compound  functional  favored charge state with the Fermi energy at the gap centre [e]
2% biaxially tensile-strained free-standing ML 2H-WS2 containing one W_S defect  r²SCAN+rVV10  0.00